Simulation summary

AuCNi3 (space group Pm-3m) was studied in r2SCAN+rVV10, where its average volume per atom equals 11 A^3/atom.

Within WC, Al2Ga3N4P (space group R3m) (ε_[0001] = +2.4%, uniaxial) is found to have a calculated band-gap energy of 0.0 eV.

Within HSE06+D3(BJ), C2H8ClN5O (space group P-1) (ε_[001] = -1.5%, uniaxial) is found to have a calculated band-gap energy of 5.9 eV.

Co8Ir2Ni (space group C2/m) was studied in r2SCAN+rVV10 (remark: doubtful: it includes the strain energy of another functional's geometry), where its E_form equals 0.0 eV per atom.

LaPtRhSi2 (space group P4/nmm) was studied in DFT-PBEsol, where its elastic stiffness constant C33 equals 230.0 GPa, its elastic stiffness constant C44 equals 84.10 GPa, its Poisson's ratio ν_H in the Hill approximation equals 0.298, its polycrystalline P-wave velocity equals 5.257 km/s, its transverse acoustic velocity v_T in polycrystalline form equals 2.822 km/s and its Debye temperature from elastic constants equals 361.4 K.

Al4Ni5Ru (space group P3m1) was studied in PBEsol+SOC, where its total magnetic moment per atom equals 0.2 μ_B/atom.

CaCoCuSi2 (space group I-4m2) was studied in DFT-PBEsol, where its compression modulus equals 113 GPa.

Within MACE-MPA-0 (machine-learned potential), BaMg2P2 (space group I4/mmm) is found to have an average volume per atom of 24 A^3/atom.

Within DFT-PBEsol, Br6IrZn (space group P-3) (remark: doubtful: the cells may differ in a second way, such as a distortion that only some of them made, so their differences needn't come from the stated change) is found to have an E − E(R-3 ordering) of -14.55 meV atom⁻¹.

AgRh7 (space group Fm-3m) was studied in PET-OMAD-S (machine-learned potential), where its Voigt–Reuss–Hill shear modulus equals 142.3 GPa, its E_Hill equals 362.7 GPa, its elastic stiffness constant C11 equals 406.9 GPa, its elastic stiffness constant C12 equals 199.3 GPa, its elastic stiffness constant C44 equals 175.7 GPa and its Poisson's ratio ν_H in the Hill approximation equals 0.275.

Ag2As2CaLi2 (space group R-3m) was studied in DFT-r2SCAN, where its average volume per atom equals 19 A^3/atom.

Cs2F5KOSn (space group I4mm) was studied in DFT-HSE06, where its calculated smallest valence-to-conduction band gap at the same k-point equals 4.715 eV, its Voigt–Reuss–Hill shear modulus equals 15.92 GPa, its E_Hill equals 40.40 GPa, its elastic stiffness constant C11 equals 51.13 GPa, its elastic stiffness constant C12 equals 25.86 GPa and its elastic stiffness constant C13 equals 16.99 GPa.

Within LDA+SOC, AsMnTi (space group P-62m) (↑↑ spin arrangement) is found to have a calculated band-gap energy of 0.0 eV.

Within rev-vdW-DF2, COS (space group R3m) (under 4.5 GPa) is found to have a softest optical mode frequency at q = 0 (negative if unstable) of 172.0 cm⁻¹.

Within DFT-PBEsol, AgAl5BaNi (space group C2) is found to have a D(E) averaged from about 0.4 eV below to about 0.4 eV above E_F of 0.322 states/eV per atom.

Al4CoFeIr4Ni2Zr4 (space group I-42m) was studied in PBEsol+DMFT, where its largest local d moment surviving at long times in the paramagnet equals 0.805 Bohr magnetons, its maximum instantaneous local moment of a d shell equals 1.778 Bohr magnetons and its QP mass enhancement equals 1.757.

I6In2Sn (space group R3) was studied in SevenNet-0+D3(BJ) (machine-learned potential), where its average volume per atom equals 41 A^3/atom.

BaAg2MnO4 (space group I222) was studied in DFT-PBEsol, where its D_calc equals 6.706 g/cm³, its mean distance to the closest neighbouring atom equals 2.025 angstrom, its unit cell dimension a equals 5.455 angstrom, its lattice parameter b equals 6.102 angstrom, its c equals 7.022 angstrom and its ⟨d⟩ from the O site to its 3 NNs equals 2.115 angstrom.

AlCuGa4Te8 (space group P-42m) (ε = +3% along [001], all other strain components zero) was studied in DFT-HSE06, where its mean distance to the closest neighbouring atom equals 2.628 angstrom, its shortest Al–X distance (X in the first shell) equals 2.650 angstrom and its maximum distance from Al to its first-shell neighbors equals 2.650 angstrom.

AsNpTe (space group P4/nmm) (ε_[001] = +3%, uniaxial) was studied in CHGNet 0.3.0 (machine-learned potential), where its average volume per atom equals 25 A^3/atom.

Within CHGNet 0.3.0 (machine-learned potential), Cd3SeTe2 (space group Immm) (remark: doubtful: it relaxed to a cell whose proportions differ from the given one's by over 8%) is found to have an average volume per atom of 29 A^3/atom.

Within AM05, FeSi5 (space group I4/mcm) (-3% (001) biaxial strain, out-of-plane dimension fixed) is found to have a D(E) averaged from about 0.4 eV below to about 0.4 eV above E_F of 0.460 states/eV per atom.

Ta4MnRu (space group Pmmn) was studied in DFT-PBEsol, where its calculated band-gap energy equals 0.0 eV.

C2Sc2Ta (space group C2/c) was studied in r2SCAN-L (remark: doubtful: it includes the strain energy of another functional's geometry), where its E_form equals -0.7 eV per atom.